Calculated properties

Mg2SeI2 (P-3m1) was studied in PET-OMAD-S+D3(BJ) (machine-learned potential), where its arithmetic mean of the Voigt and Reuss shear moduli equals 23.54 GPa, its VRH-averaged elastic modulus E equals 57.89 GPa, its C11 equals 80.52 GPa, its C12 equals 22.68 GPa, its C13 equals 14.97 GPa and its C33 equals 59.68 GPa.

Within DFT-PBEsol, Al2Pd2VTa (P-4m2) is found to have a formation energy of -0.2 eV/atom.

Within DFT (r2SCAN), Au3Pt2 (R-3m) ((0001) plane strained biaxially by -2%) is found to have a cell volume per atom of 16 Å^3/atom.

Within PET-OMat-S (machine-learned potential), NiIrSc2 (Cmmm) is found to have a largest normal-mode wavenumber at the simulation cell's Brillouin-zone center of 316.7 cm-1.